At the r²SCAN level, interstitial Cl in MgZn7Se8 (F-43m) (an ordered alloy) shows a Bader charge of the Cl atom (defect charge +1) of -0.72 e and a Bader charge of the Cl atom (defect charge -1) of -0.78 e.